| Crystal | Space group | Method | Volume [Å³ per atom] |
|---|---|---|---|
| MgScCu4 | F-43m | LDA | 13.5 |